DFT results

monoclinic SSe₃SnTa in Pm, No. 6, nanosheet, 1 ML / r2SCAN+rVV10 / density of electronic states g(E) within roughly 0.2 eV on either side of the Fermi level 0.394 states/eV per atom
monoclinic Fe₃Mn₂NiPt₆ in C2/m, No. 12 / r²SCAN (remark: not the ground state) / bulk elastic modulus 204 GPa
hexagonal Ag₃Al₂Sc in P6₃/mmc, No. 194 / AM05 / density of electronic states g(E) within roughly 0.4 eV on either side of the Fermi level 0.441 states/eV per atom
orthorhombic Ba₂Pd₃Sb₄Y in C222, No. 21, Pt at the Pd position (PtPd) (4-fold site), site fraction 1/9 / HISS / density of electronic states g(E) within roughly 0.4 eV on either side of the Fermi level 0.295 states/eV per atom
tetragonal Ni₃RuTi₄ in P4/mmm, No. 123, Pt at the Ni position (PtNi) (site 2 of 3), site fraction 1/12 / r²SCAN / substitution energy -1.1 eV
vacancy-ordered double perovskite potassium hexabromoosmate, S at the Br position (SBr), doped with 16.7% sulfur / WC (remark: doubtful: a missing or small moment may come from starting with too little spin, or none) / spin polarisation near the Fermi level 32.48 % / M_tot per cell 1.014 μ_B / highest spin moment of any atom 0.433 μ_B
triclinic AlCsTe₂ in P1, No. 1 / HSE / lattice parameter along the a axis 10.61 Å / b-axis length 10.65 Å / length of lattice vector c 14.11 Å
monoclinic O₅Sc₂Sr₂(010) surface in C2/m, No. 12, t_film = 8.2 Å / HSE / CBM depth below vacuum 1.1 eV
trigonal K₃Nb₂O₉Ti in P3̄m1, No. 164, neutral missing K atom (VK) (site 1 of 2), 30 atoms per supercell, pure elements as reference / MS1 (remark: doubtful: it includes the strain energy of another functional's geometry) / energy of formation 4.6 eV
Rb2PdCl3I in Amm2, neutral Cl vacancy (site 1 of 2), 28-atom cell / HSE / calculated energy separation between the highest filled and lowest empty states 1.489 eV / M_tot per cell 1 μ_B / highest spin moment of any atom 0.632 μ_B
Ga3AlAs4 in P21 / GGA-PBEsol / calculated energy separation between the highest filled and lowest empty states 0.000 eV
orthorhombic AuIn₂Pd₈ in Immm, No. 71 / r2SCAN+SOC / density of electronic states g(E) within roughly 0.4 eV on either side of the Fermi level 0.556 states/eV per atom
orthorhombic Co₂Ge₂Ru₄Si in Amm2, No. 38 / GGA-PBEsol (remark: doubtful: the cell and its end members may not have kept one structure) / mixing energy relative to Ru₆Ge₂Si and Co₆Ge₂Si in the P6̄2m structure 11.49 meV/atom
monoclinic Ca₂In₃Pt₂Sn in Cm, No. 8 / GGA-PBEsol / density of electronic states g(E) within roughly 0.4 eV on either side of the Fermi level 0.371 states/eV per atom
CuAu-type IrNb, Cd at the Nb position (CdNb), site fraction 1/16 / r²SCAN / density of electronic states g(E) within roughly 0.4 eV on either side of the Fermi level 0.768 states/eV per atom
orthorhombic GePdY₂ in Amm2, No. 38 / TM / density of electronic states g(E) within roughly 0.2 eV on either side of the Fermi level 0.550 states/eV per atom / average band velocity magnitude at E_F 3.248 10⁵ m/s
indium antimonide-IV in Cmcm, No. 63, Pb at the In position (PbIn) (site 1 of 2), site fraction 1/12 / MS0 (remark: doubtful) / density of electronic states g(E) within roughly 0.4 eV on either side of the Fermi level 0.355 states/eV per atom
Ag₃Cu, slab cut parallel to the (0001) plane, thickness ~9 Å, Mg replacing the outermost Ag atoms / TM / density of electronic states g(E) within roughly 0.2 eV on either side of the Fermi level 0.330 states/eV per atom
monoclinic AsGa₇P₆ in Cm, No. 8, Te at the P position (TeP) (site 4 of 6), site fraction 1/12 / PET-MAD-S 1.6+D3(BJ) (machine-learned potential) / substitution energy 0.7 eV
Sr2AuZn3 in Fmmm, neutral Zn vacancy (site 1 of 2), 36-atom cell / HSE / density of electronic states g(E) within roughly 0.4 eV on either side of the Fermi level 0.522 states/eV per atom
rhombohedral BiS₇Ta₄ in R3̄m, No. 166, distant dopant pair / TM / density of electronic states g(E) within roughly 0.4 eV on either side of the Fermi level 0.502 states/eV per atom
cubic Mg₆O₈Sn in Fm3̄m, No. 225 / r²SCAN / formation energy -2.7 eV/atom
SrCuInSe3 in P21/m, (010) surface, 8.1 Å film / GGA-PBEsol / specific surface energy 0.5 J m⁻²
CdHgZn6Te8 in Cm, neutral Cd interstitial, 32-atom cell, from the pure elements / SG4 (remark: doubtful: it includes the strain energy of another functional's geometry) / energy of formation 0.6 eV